DFT results

## InGaZnO4 (amorphous, quench rate = 270 K/ps), O atom (bonded to 4 Zn; 3.56 Å from the defect) at interstitial H (charge +1; as a hydroxyl; nearest metals Ga at 2.5 Å, Ga at 2.6 Å, Ga at 2.7 Å, In at 2.8 Å and Zn at 2.8 Å)
r2SCAN results
remark: such values missed their lab check; a learned potential made the glass
¹⁷O C_Q: -0.78 MHz
electric field gradient asymmetry parameter: 0.77